Computed values

The (10-10) facet of hcp Pd (slab thickness = 18.8 Å) was studied in PBEsol, where its surface energy γ equals 1.7 J m-2. Measurements on Pd (fcc, Fm-3m) find a mean surface energy of 2.1 J/m².

The V_Zn^{0} defect in ZnCr2O4 (Fd-3m) (simulation box of 28 atoms) was studied in PW91 (remark: not the ground state), where its net magnetic moment of the simulation cell (spin only) equals 22 μB and its largest local spin magnetic moment μ_spin equals 2.563 μB.

The (110) facet of AgCoAl (I4mm) (slab thickness = 12.2 Å) was studied in PBE, where its work function φ equals 4.4 eV.

Within PBEsol, the (010) facet of ZrTiSi2 (P21/m) (slab thickness = 5.6 Å) (remark: doubtful: it includes the strain energy of another functional's geometry) is found to have a surface energy γ of 2.1 J m-2.

The (100) facet of TiVO4 (P-421m) (slab thickness = 4.6 Å) was studied in r2SCAN, where its work function φ equals 5.5 eV.

Within PBE, NbTaTi2O8 (C2/m) (remark: doubtful: it includes the strain energy of another functional's geometry) is found to have a ΔH_mix relative to NbTi3O8 (C2/m) and NbTa3O8 (C2/m) of -31.96 meV per atom.

Ba4Pt2LiAuAs4 (Imm2) was studied in vdW-DF2 (remark: doubtful), where its density of states within about 0.4 eV of the Fermi energy equals 0.355 states/eV per atom.

A neutral C interstitial in NiAl (R-3m) (32-atom cell, Ni-rich) was studied in MACE-MPA-0 (machine-learned potential), where its E_form equals 1.4 eV.

Within PBEsol, the Zn_Ga defect in InGaAl2N4 (P-42m) (1/4 substitution) is found to have a computed widest DOS gap near the Fermi level EF of 1.762 eV and a computed HOMO-LUMO gap of 0.000 eV.

Within PBE+D3(BJ), Sb4Se3Te3 (Pm) is found to have a volume of 29 Å³ per atom.

The (010) facet of Si3Ge2Sn (Imm2) (4.0-Å-thick slab passivated with hydrogen) was studied in HSE06@PBE, where its ionization energy equals 5.1 eV.

The V_Y^{0} defect in LuYCo4 (F-43m) (simulation box of 24 atoms) was studied in PBE, where its average outward movement of the atoms coordinating the defect site equals -0.063 angstrom and its largest host-atom relaxation distance equals 0.583 angstrom.